Simulation summary

Within r2SCAN on HSE06 geometries, Va_Zn–In_Zn in wurtzite zinc oxide (charge 0, spin 1/2, about C1 symmetry, nucleus: Zn with 4 O at 1.94 to 2.00 Å, 2.0 Å from the atom with the most spin) (remark: the isotropic part lacks core polarization) is found to have an isotropic hyperfine coupling constant of ⁶⁷Zn of -19.1 MHz and a ⁶⁷Zn anisotropic hyperfine constant b (A∥ = a + 2b) of -2.15 MHz. Within HSE06 hybrid DFT, N_i–C_i in diamond cubic silicon (Fd-3m) (charge 0, spin 1/2, about Cs symmetry, nucleus: Si with 1 N at 1.74 Å, 1 C at 1.84 Å and 3 Si at 2.32 to 2.50 Å, 1.84 Å from the atom with the most spin, mean of 2 alike) (remark: the isotropic part lacks core polarization) is found to have a ²⁹Si HFC Axx (principal value of smallest magnitude) of 32.6 MHz, a ²⁹Si hyperfine parameter A2 (principal values ordered by magnitude) of 34.6 MHz and a largest-magnitude principal component of A(²⁹Si) of 35.8 MHz. The reaction Ga-O + H2 → Ga-H + H-O of one molecule with one Ga-O bond in amorphous InGaZnO4 network (at one 2.13 Å bond picked for a low transition state, with the attacked Ga bonded to 5 O, and the leaving O to 2 Zn, 1 In and 1 Ga at angles of 93°, 121° and 129° to the bond) was studied in PBE0-D3(BJ) on r2SCAN+rVV10 geometries (remark: the same calculation in r2SCAN+rVV10 missed its lab check on reaction energies; a learned potential made the glass; the search is unsure in glasses with a metal; reducing the cations instead may be far more favourable), where its ΔEr with respect to the isolated gas molecule and the empty glass host (exothermic if < 0) equals 0.68 eV. Va_N–C_N in 2H-aluminum nitride (charge +1, spin 1/2, about Cs symmetry, nucleus: Al with 4 N at 1.87 to 1.91 Å, 2.98 Å from the atom with the most spin, mean of 2 alike) was studied in r2SCAN on HSE06 geometries, where its Voronoi spin population of the atom equals 0.003 electrons. Within r2SCAN+rVV10, rutile-phase TiO2 containing 1 In and 1 P in place of Ti atoms per 8 formula units (lowest-energy configuration found, relaxed to zero stress, space group Cm, parent rutile axes with a ≤ b) (remark: not checked against measurements) is found to have a cell parameter a of 4.618 Å, a b lattice parameter of 4.618 Å, a lattice constant c of 2.951 Å, a cell volume per formula unit of 31.45 Å³ and a greatest deviation of any interaxial angle from 90° of 2.2 deg. Al(NMe2)3 adsorbed on bare α-Al2O3(0001) (non-dissociative adsorption, θ = 0.73 nm⁻²) was studied in r2SCAN+rVV10 (remark: partly dissociated, with a bond stretched by over 18%), where its surface preparation energy (distortion to the adsorption geometry) equals 2.17 eV, its E_def(adsorbate) equals 4.80 eV, its interaction energy of the strained adsorbate and surface in the distortion/interaction analysis equals -13.52 eV and its nonlocal dispersion component of E_ads equals -0.84 eV. Within r2SCAN meta-GGA, the Σ33(714) STGB with tilt axis [11-2] in face-centred cubic Al is found to have a distance from the centre of the largest interstitial void to the nearest atomic nucleus of 2.40 Å. Within PBEsol on rescaled r2SCAN geometries, a freestanding nanowire (growth direction [111], diameter 0.81 nm) of iridium (Ir) (Fm-3m) (24 atoms per unit cell) (remark: functionals differ widely on its moments) is found to have a Fermi-level DOS per atom of 1.80 states/(eV atom). Within harmonic transition-state theory on RPBE//rev-vdW-DF2, the conversion of adsorbed CH2C and adsorbed oxygen into adsorbed CHC and adsorbed OH on Ru(0001) is found to have a base-10 logarithm of the per-site forward rate constant in s⁻¹ at 200 °C and unit coverages of -5.4, a base-10 logarithm of the per-site forward rate constant in s⁻¹ at 300 °C and unit coverages of -2.2, a base-10 logarithm of the per-site forward rate constant in s⁻¹ at 400 °C and unit coverages of 0.1 and a log10 of the backward rate constant in site⁻¹ s⁻¹ at 300 °C and unit coverages of 3.2. A Si atom (in Cl5Si2; bonded to 2 Cl and Si, and to O of the surface) of reacted Si2Cl6 (split into Cl5Si2 (on Hf and O) and Cl (on Hf)) on hydroxylated m-HfO2(-111) with terminal and bridging OH coverages of 2.3 and 2.3 nm⁻² (adsorbed at an areal density of 0.76/nm²) was studied in r2SCAN ΔSCF on r2SCAN+rVV10 geometries (remark: its lab check passed, but had no case like this; other products may be lower), where its Si 2p3/2 XPS binding energy referred to the vacuum level of the surface before adsorption and calibrated to a single measured peak equals 107.12 eV. Within r2SCAN+rVV10, the reaction O-SiMe2(NMe2)* + H → O-SiMe2* + HNMe2 (ligand's removal by a hydrogen atom; following O-H* + SiMe2(NMe2)2 → O-SiMe2(NMe2)* + HNMe2; the grafted Si is bonded to one O of the surface) on α-cristobalite SiO2(101) with single silanols (one OH per surface Si) at 4.9 per nm² (1.63 nm² supercell) (remark: not checked against measurements; the saddle covers only part of the step) is found to have an Ea (relative to the adsorbed state) of 0.16 eV, a ΔETS with reactants at infinite separation as reference of 0.07 eV, a barrier for the back reaction of the adsorbed products of 0.02 eV and an energetic span δE, max(Ej − Ei) with state j after state i, desorption included of 0.46 eV. Vacancy-assisted ruthenium migration in molybdenum (Mo) (Im-3m) (substitutional on the Mo site, paired with V_Mo) was studied in PBEsol on r2SCAN geometries (remark: the same calculation in r2SCAN missed its lab check on differences between solutes), where its activation energy of diffusion with equilibrium vacancies equals 3.73 eV and its activation energy for diffusion with a frozen-in vacancy concentration equals 0.74 eV. Gd-doped monoclinic HfO2 (P21/c) with Gd on 12.5% of cation sites and charge-compensating vacancies on 3.12% of O sites (polar-phase (001) in-plane lattice, ε∥ = 0%, this phase in its lowest-energy epitaxial orientation, single quasirandom Hf28Gd4O62 supercell) was studied in r2SCAN+rVV10, where its mean Bader charge on Gd atoms equals 2.20 e, its mean Bader charge on Hf atoms equals 2.71 e and its mean Bader charge on O atoms equals -1.37 e. A free-standing (100) slab, 1.02 nm thick, of scandium trialuminide (Al3Sc) (Pm-3m) (5 atomic layers, Al-terminated on both sides, ordered F adlayer of 6 atoms/nm² on the top surface) was studied in RPBE on rescaled r2SCAN geometries (remark: this method missed its lab check on elements' work functions), where its (Φ_top + Φ_bottom)/2 equals 4.14 eV. gaseous ZrMeCl3 (name: trichloro(methyl)zirconium) was studied in binary-encounter-Bethe (BEB) theory on Hartree-Fock orbitals with an ωB97M-V threshold (remark: not checked against measurements; Hartree-Fock's electronic state may differ from DFT's), where its ionization rate constant Kiz for Maxwellian electrons at Te = 2 eV equals 2.1e-16 m³/s, its ionization rate constant Kiz for Maxwellian electrons at Te = 3 eV equals 2.3e-15 m³/s, its ionization rate constant Kiz for Maxwellian electrons at Te = 5 eV equals 1.8e-14 m³/s and its ionization rate constant Kiz for Maxwellian electrons at Te = 10 eV equals 1e-13 m³/s. the gas-phase reaction Si(iBu)F3 → SiHF3 + Me2C=CH2 was studied in r2SCAN-D4//PBE0-D3(BJ) (remark: not checked against measurements), where its reaction enthalpy ΔHr at T = 298 K equals 126.2 kJ mol⁻¹. An In atom (bonded to 6 O; 3.23 Å from the defect) at an O vacancy (charge +2; the missing O was bonded to 1 In and 2 Zn; nearest metals Zn at 2.2 Å, In at 2.6 Å, Zn at 2.9 Å, Zn at 3.2 Å and In at 3.2 Å) in amorphous indium gallium zinc oxide with an atomic ratio of In:Ga:Zn = 3:1:2 was studied in r2SCAN meta-GGA (remark: not checked against measurements; a learned potential made the glass; without the cell's charged background, about 0.2 eV higher per unit of positive charge; with the core hole its sign may differ), where its initial-state In 1s core-level binding energy shift relative to the In average in the defect-free film equals 0.38 eV and its initial-state ΔBE(In 1s) vs. the same atom without the defect equals 0.33 eV. Within RPBE, Cl atom adsorbed on the clean Rh(111) surface (areal density of adsorbates: 1.01 nm⁻²) (remark: the same calculation in r2SCAN+rVV10 missed its lab check) is found to have a binding energy to the surface (negative if bound) of -3.04 eV and an energy of adsorption from half an isolated Cl2 molecule of -1.74 eV. the aqueous cleavage of the Si-O bond of SiF3-OSO2OH (a cluster model of SiO2 in sulfuric acid) by OH⁻ (3 additional explicit water molecules, 1 M etchant, associative mechanism) was studied in ωB97M-V/SMD//B3LYP-D4 (remark: this method missed its lab check), where its largest free energy barrier at 25 °C measured from the reactants or any preceding minimum equals 21.2 kJ mol⁻¹ and its lg(k/s⁻¹) per bond from Eyring theory at 25 °C and c(etchant) = 1 mol/L equals 9.1. Within rev-vdW-DF2//r2SCAN+rVV10, the reaction Ge (second layer) + Si (top layer) → Ge (top layer) + Si (second layer) (direct exchange between the top two layers; the two bonded atoms swap places directly, with no adatom or vacancy to help) on H/Si(001)-(2×1) (2.36 nm² supercell) (remark: not checked against measurements; a bare dimer is flat rather than buckled in some state) is found to have a ΔE_rxn of 0.10 eV. Within PBE0-D3(BJ)/SMD//B3LYP-D4, the aqueous cleavage of the Si-N bond of Si(NH2)2F-NHSiH3 (a cluster model of silicon nitride) by acetic acid (3 further explicit waters, etchant at 1 mol/L, associative path) (remark: this method missed its lab check; the change with temperature is unreliable; probably overstates the barrier, as another protonated group would leave first; ωB97M-V's Si-N barriers are far below those from measured etch rates) is found to have a lg(k/s⁻¹) per bond from Eyring theory at 80 °C and c(etchant) = 1 mol/L of 5.6. Within DFT (PBEsol), rock salt GaN with Zn on 4.17% of the cation sites and Ta on 2.08% of the cation sites (stress-free, one quasi-random Ga45Zn2TaN48 cell) (remark: the same calculation in HSE06 missed its lab check) is found to have a calculated energy band gap (counting any defect levels) of 0.35 eV. Within CCSD(T)//ωB97X-D3(BJ), the symmetric cleavage of gas-phase CF2ICF2I to give CF2I + CF2I (parent molecule: tetrafluoro-1,2-diiodoethane) (remark: not checked against measurements) is found to have a BDE(0 K) of 3.68 eV. the aqueous cleavage of the Si-N bond of Si(OH)3-NHCH3 (a cluster model of SiCN) by OH⁻ (3 further explicit waters, etchant at 1 mol/L, associative path) was studied in LC-ωPBE-D3(BJ)/SMD//B3LYP-D4 (remark: this method missed its lab check), where its ΔGRC relative to isolated reactants (T = 25 °C) equals 2.1 kJ mol⁻¹, its Gibbs free energy difference ΔG at 25 °C of transition state 1 (Si-O formation accompanied by H transfer) with respect to the sum of the isolated reactants equals 49.6 kJ mol⁻¹, its ΔG of the first intermediate (adduct) vs. separated reactants at 25 °C equals 29.9 kJ mol⁻¹, its ΔG(separated reactants → TS2) at 25 °C (H transfer) equals 33.7 kJ mol⁻¹, its ΔG(IM2) relative to isolated reactants (adduct, T = 25 °C) equals 6.8 kJ mol⁻¹ and its Int3 adduct free energy vs. free reactants (25 °C) equals -11.6 kJ mol⁻¹. tolbachite (copper(II) chloride) was studied in optB88-vdW//rev-vdW-DF2 (remark: not checked against measurements; open d shells are described poorly without a U), where its free energy of formation at 200 °C from solid copper and Cl2 gas at 1 bar, with harmonic phonons equals -0.461 eV per atom, its free energy of formation at 300 °C from solid copper and Cl2 gas at 1 bar, with harmonic phonons equals -0.413 eV per atom and its free energy of formation at 400 °C from solid copper and Cl2 gas at 1 bar, with harmonic phonons equals -0.366 eV per atom. Within TASK on r2SCAN geometries, ZnO (P63mc) with Ga on 2.08% of the Zn sites (8.8×10²⁰ cm⁻³) (periodic array of neutral dopants, at the undoped r2SCAN lattice, no spin-orbit coupling) (remark: the same calculation in HSE06 missed its lab check) is found to have an optical effective mass along the c axis (undoped host, rigid bands, same electron concentration) of 0.420 m₀ and a conductivity effective mass perpendicular to c (pristine host, rigid-band model, same electron density) of 0.439 m₀. Within r2SCAN+rVV10, polar orthorhombic (Pca21) HfO2 with La on 6.25% of the cation sites and Mo on 3.12% of the cation sites (unstressed, a single quasi-random Hf29La2MoO64 supercell, uniform P reversal in which polar and spacer layers trade places) (remark: not checked against measurements) is found to have an end-point energy difference of the switching path (final minus initial) at fixed dopant arrangement of 4.4 meV per formula unit and a half the switched polarization along c of 52.3 μC/cm2. Within B2GP-PLYP-D3(BJ)//ωB97X-D3(BJ), the gas-phase ion-pair formation e⁻ + AlH(NEt2) → AlH⁻ + NEt2⁺ (rearranged) + e⁻ (remark: not checked against measurements) is found to have a thermodynamic threshold energy at 0 K of 7.45 eV. Within optB88-vdW on rev-vdW-DF2 geometries, an ordered monolayer of the thiol C6H5F9S (R-SH → RS* + H*, R = 1H,1H,2H,2H-perfluorohexyl, H* on a surface anion) on pristine (111) face of Cu2O (areal density 2.15 nm⁻², 2-molecule supercell) (remark: this kind of calculation missed its lab check; such changes were mostly too negative; a non-stoichiometric surface may be more stable; includes a rearrangement of the surface) is found to have a surface-dipole contribution to the work function change on coating (vacuum-level step, no band bending) of -0.24 eV. gaseous MnI(CO) (name: carbonyliodomanganese) was studied in ωB97M-V//ωB97X-D3(BJ) (remark: spin-contaminated; not a one-electron transition, so may not be a spectrum's first strong band), where its anion relaxation energy (E_relaxed − E_neutral geometry) equals 0.01 eV. a single Ru adatom on Cu(111) under 1.5% of biaxial compression was studied in r2SCAN+rVV10, where its distance to the closest Cu atom at the energetically most favorable site equals 2.44 Å, its zad − z_top(clean) at the lowest-energy site equals 1.90 Å, its Bader charge at the lowest-energy site equals 0.12 e, its abs(μ_spin) on the adatom (Hirshfeld, lowest site) equals 2.61 μB and its E(hcp) − E(fcc) equals 0.010 eV. the gas-phase ion-pair formation e⁻ + HfEt(NMe2) → Hf(NMe2)⁺ + C2H5⁻ + e⁻ was studied in r2SCAN-D4//ωB97X-D3(BJ) (remark: not checked against measurements; the spin-orbit correction may lower a closed shell slightly too much), where its thermodynamic threshold energy at 0 K equals 9.01 eV.